{"formula": "NH4NaLi2(SO4)2", "sg": "No. 5", "xc": "DFT-r2SCAN", "C46 [GPa]": -1.8}
{"formula": "Sr2MgPd4Ge3", "sg": "No. 115", "xc": "DFT-r2SCAN", "C11 [GPa]": 120, "C12 [GPa]": 58.2, "C13 [GPa]": 78.0, "C33 [GPa]": 112, "C44 [GPa]": 37.3, "C66 [GPa]": 20.7}
{"formula": "C12H14N2O", "sg": "P21", "xc": "r2SCAN+rVV10", "C44 [GPa]": 7.4, "C55 [GPa]": 5.1, "C66 [GPa]": 6.1, "C15 [GPa]": -0.5, "C25 [GPa]": -1.4, "C35 [GPa]": 2.5}
{"formula": "MgCo4Ga3", "sg": "No. 166", "xc": "DFT-r2SCAN", "C11 [GPa]": 273, "C12 [GPa]": 73.0, "C13 [GPa]": 53.6, "C33 [GPa]": 294, "C44 [GPa]": 80.8, "C14 [GPa]": -21.3}
{"formula": "ThAgPO", "sg": "No. 129", "xc": "DFT-r2SCAN", "C11 [GPa]": 250, "C12 [GPa]": 88.1, "C13 [GPa]": 85.1, "C33 [GPa]": 156, "C44 [GPa]": 62.6, "C66 [GPa]": 78.7}
{"formula": "C8H7ClFNO", "sg": "Cc", "xc": "r2SCAN+rVV10", "C46 [GPa]": 0.4}
{"formula": "CaYPtCu", "sg": "No. 38", "xc": "DFT-r2SCAN", "C11 [GPa]": 112, "C12 [GPa]": 64.3, "C13 [GPa]": 55.6, "C22 [GPa]": 97.0, "C23 [GPa]": 45.7, "C33 [GPa]": 89.5}
{"formula": "V10Ga6C", "sg": "No. 162", "xc": "DFT-r2SCAN", "C11 [GPa]": 309, "C12 [GPa]": 107, "C13 [GPa]": 86.0, "C33 [GPa]": 277, "C44 [GPa]": 111, "C15 [GPa]": 23.8}